Calculated properties

formula & symmetry & system & method & remark & result \\
\hline
rock-salt ZrN & - & (001) facet, t$_{film}$ = 13.7 Å & r²SCAN+SOC & - & specific surface energy 1.55 J/m2 \\
Cu5Al & P2/m & (001) surface, 12.6 Å film & MACE-MPA-0 (machine-learned potential) & - & specific surface energy 1.31 J/m2 \\
C2 Si1 Ta1 & No. 156 & - & SevenNet-0 (machine-learned potential) & - & bulk modulus 206 GPa \\
Ge9 Si2 Sn1 & No. 156 & neutral Sn-on-Ge antisite (site 5 of 9), 36-atom supercell, referenced to the pure elements & LDA & doubtful: it includes the strain energy of another functional's geometry & E$_{f}$ 0.13 eV \\
Ba1 O6 Ru1 Sr1 Zr1 & No. 47 & - & LDA & - & theoretical band gap 0.00 eV \\
indium gallium arsenide (InGa$_{5}$As$_{6}$) & No. 8 & (010) facet, t$_{film}$ = 6.1 Å & LDA & - & conduction band minimum below the vacuum level 4.89 eV \\
zirconium titanium nitride (ZrTi$_{2}$N$_{3}$) & No. 71 & (001) facet, t$_{film}$ = 13.9 Å & PBE & - & avg. NN distance r$_{NN}$ 2.113 Å; height difference between the highest and lowest nuclei in the film 12.34 Å; shortest interatomic distance d$_{min}$ 2.020 Å \\
cadmium zinc telluride (CdZnTe$_{2}$) & No. 156 & (11-20) facet, t$_{film}$ = 11.0 Å & LDA & - & conduction band minimum below the vacuum level 3.89 eV \\